Computed values

With PBEsol ΔSCF on r2SCAN+rVV10 geometries, we obtain for a surface Hf atom (bonded to 4 F and 4 O; 2.2 Å below the adsorbate-free surface's top heavy atom; one of 2 alike) beside intact adsorbed TiCl4 on fluorinated (-111) surface of monoclinic HfO2 with 18.3 F atoms per nm² (adsorption density 0.76 nm⁻²) (remark: its lab check passed, but had no case like this; the surface is metastable, as it has a lower form; partly dissociated, with a bond stretched by over 18%; a bond of the surface opens; less sure for a transition metal in a compound) a Hf 4f7/2 binding energy shift relative to the substrate peak of 0.91 eV.